{"formula": "Zn3SSe2", "sg": "Imm2", "xc": "r2SCAN meta-GGA", "V/N [A^3/atom]": 21.6}
{"formula": "MnFePtGa", "sg": "F-43m", "xc": "TM", "V/N [A^3/atom]": 12.9}
{"formula": "AuAg3La2Si4", "sg": "C222", "case": "at 1.5 GPa", "xc": "r2SCAN+SOC", "V/N [A^3/atom]": 19.4}
{"formula": "InAl3BAs5", "sg": "R3m", "xc": "PET-OMat-S (machine-learned potential)", "V/N [A^3/atom]": 22.8}